DFT results

MgAl2SiN4 (I-42m) by HSE06, on the structure from r²SCAN → ε_∞ (HSE06) 4.15
chalcopyrite AgAlSe2 (I-42d, #122), gap: HSE06, wavelength: 193, period: 100, width: 30, height: 250 by r²SCAN+rVV10 with the gap of HSE06, with independent particles → film RI at 193 nm 2.40, 193 nm k value of the film 1.55
Ni3(AsO4)2 (Cmce, #64) by r²SCAN+U → r2SCAN+U BTE phonon MFP at 50% thermal conductivity accumulation at 300 K 80.2 nm, four-phonon scattering fraction for heat-carrying modes at 300 K from the Boltzmann transport equation with r2SCAN+U 3.0 %
SrSnTeO6 (P312, #149) by HSE06 with independent particles, at long wavelengths → static birefringence Δn (HSE06, IPA) 0.046, static refractive index (HSE06, independent-particle approximation) 1.76